DFT results

Crystal & Space group & System & Functional & Remark & Result & measured \\
\hline
YTi2N3 & I4/mmm & -1% biaxial strain in the (001) plane & r2SCAN meta-GGA & - & cell parameter a 3.160 Å; unit-cell parameter c 13.38 Å; theoretical density 5.631 g/cm3; average distance from each atom to its closest neighbor 2.090 Å; shortest bond length from Y to its first coordination sphere 2.235 Å; maximum first-shell bond length around yttrium 2.356 Å & - \\
CoPt3Hf4 & No. 6 & - & HSE06 hybrid DFT & - & calculated bandgap 0.00 eV & - \\
Al5In2P5Sb2 & No. 160 & -1.5% uniaxial strain along [11-20] & PET-OMat-S (machine-learned potential) & - & mean atomic volume 24.7 Å³ per atom & - \\
Al2PtEu & No. 166 & - & HSE12s & - & density of states N(E) averaged over approximately EF ± 0.2 eV 0.406 states/eV per atom; spin polarization around the Fermi energy 45.61 %; highest spin moment of any atom 7.165 Bohr magnetons; total energy with respect to the Cmcm structure 64.16 meV per atom & - \\
Mo3Si5Ge & No. 5 & - & HSE06 hybrid DFT & - & calculated bandgap 0.48 eV & - \\
Zr2TaPb3O9 & No. 164 & on the lattice of Pb3TaTi2O9 & GGA-PBEsol & - & density of states N(E) averaged over approximately EF ± 0.4 eV 0.280 states/eV per atom & - \\
rhombohedral TiBaO3 & - & - & r2SCAN+D3(BJ)-ATM & - & lowest q = 0 optical phonon frequency ν_opt (minus sign if imaginary) 174.2 cm⁻¹; direction-averaged optical dielectric constant 5.331; n∞ (orientational average) 2.309; extraordinary minus ordinary refractive index -0.098 & TiBaO3 (P4mm): electronic permittivity = 5.76 (square of refractive index), refractive index = 2.365 (at 546 nm); TiBaO3 (phase not stated): size of the birefringence = 0.056 (single crystal, at 546 nm, flux-grown, ferroelectric phase) \\
Ti2TaSe6 & No. 12 & -3.6% biaxial strain in the (001) plane & HSE06+D3(BJ) & - & calculated bandgap 0.00 eV & - \\
Zn3Cu4 & No. 71 & at 7.5 GPa & PET-OMAD-S (machine-learned potential) & - & mean atomic volume 11.5 Å³ per atom & - \\
ordered IrNiGe1.5Si0.5 & No. 6 & - & r2SCAN meta-GGA & - & shortest bond length from Si to its first coordination sphere 2.377 Å; maximum first-shell bond length around silicon 2.478 Å & - \\
FeCr5 & No. 65 & - & r2SCAN meta-GGA & doubtful: two programs disagree under PBEsol & density of states N(E) averaged over approximately EF ± 0.2 eV 0.200 states/eV per atom; highest spin moment of any atom 2.515 Bohr magnetons & - \\
TiBa2OS3 & No. 71 & on the lattice of Ba2HfOS3 & GGA-PBEsol & - & Debye temperature ΘD from the average sound velocity 308.2 K & - \\